Calculated properties

According to r²SCAN+rVV10, a single molybdenum adatom on Ru(0001) whose surface layer is a quarter Ti (remark: this method missed its lab check on metal adatoms; the added element's arrangement is assumed) has an adatom adsorption energy E_ads (gas-phase atom as zero, negative if bound) of -5.548 eV. According to r²SCAN+rVV10, a single Ru adatom on 1 ML pseudomorphic Zn/Cu(111) (remark: this method missed its lab check on metal adatoms; the adatom is metastable, as it's lower once it enters or rearranges the surface; functionals disagree on its spin; the added element's arrangement is assumed) has an adatom adsorption energy E_ads (gas-phase atom as zero, negative if bound) of -3.888 eV. According to r²SCAN+rVV10, a single Cu adatom on W(110) with Cr in a quarter of its top layer (remark: this method missed its lab check on metal adatoms; the slab's magnetism may be an artefact; the added element's arrangement is assumed) has an adatom adsorption energy E_ads (gas-phase atom as zero, negative if bound) of -3.972 eV. At the RPBE level, a single Ti atom adsorbed on Mo(110) (remark: the same calculation in r2SCAN+rVV10 missed its lab check on metal adatoms) shows an adatom adsorption energy E_ads (gas-phase atom as zero, negative if bound) of -4.655 eV.